1. orthorhombic B2CoMn2 [Cmmm]: r2SCAN Mn 3d PDOS at E_F (states/eV/Mn atom) 0.46, Co 3d PDOS at E_F (states/eV/Co atom) 0.27, B 2p PDOS at E_F (states/eV/B atom) 0.17
2. tetragonal BRh2RuY [P4/mmm]: r2SCAN interband contribution to ε_2 at 3 eV 20, interband contribution to ε_2 at 5 eV 12
3. tetragonal Ba2Bi3MgPd4 [P-4m2]: r²SCAN+rVV10 number of 6p electrons per bismuth atom in filled states 3.9, centroid of the occupied Bi 6p PDOS (E_F = 0) -2.87 eV
4. AgHg3SbO6 [R-3c]: r2SCAN C11 81.3 GPa, C12 32.0 GPa, C13 31.7 GPa, C33 111 GPa, C44 20.5 GPa, C14 -2.2 GPa
5. tetragonal GeLi [I41/a]: r2SCAN reflectance trough wavelength 420 nm, reflectivity at the bottom of the spectral dip 48 %
6. orthorhombic AgCu5Sc6 [Cmmm]: r2SCAN reflectivity at 450 nm 30 %, reflectivity at 550 nm 37 %, reflectivity at 633 nm 47 %, reflectivity at 650 nm 49 %
7. VTcSe4 [Cm]: r²SCAN+rVV10 reflectance trough wavelength 630 nm, reflectivity at the bottom of the spectral dip 36 %
8. LiInI2 [Pnma]: r²SCAN+rVV10 formation energy from the elements -0.90 eV/atom
9. Ra3TeSe2 [P-3m1]: r²SCAN+rVV10 electron effective mass for density of states calculations 1.0 mₑ, conduction band effective density of states N_c at room temperature 2.6e+19 cm⁻³, energy of the next conduction band above the lowest one 1.23 eV, effective mass (holes) 1.3 mₑ, density-of-states mass m_d* for holes 2.2 mₑ, effective density of states in the valence band at room temperature 8e+19 cm⁻³
10. tetragonal HfPt2Sr [P4/mmm]: r2SCAN absorption cross section per unit volume of a small sphere in water from 400 to 700 nm 24 μm²/μm³, absorption cross section per unit volume of a small sphere in water from 700 to 1350 nm 6.1 μm²/μm³
11. orthorhombic O6PtRh2Zn [Cmmm]: r2SCAN main component V_zz of the EFG tensor at Zn 9.00 ×10²¹ V/m², η of the EFG at Zn 0.10, magnitude of C_Q(Zn) 26.5 MHz, highest ν_NQR(Zn) 7.95 MHz, main component V_zz of the EFG tensor at Rh -6.16 ×10²¹ V/m², η of the EFG at Rh 0.98
12. monoclinic HISSn [C2/m]: r²SCAN+rVV10 mean net atomic charge of Sn from Bader analysis 1.04 e, mean net atomic charge of H from Bader analysis 0.01 e, mean net atomic charge of S from Bader analysis -0.52 e, mean net atomic charge of I from Bader analysis -0.53 e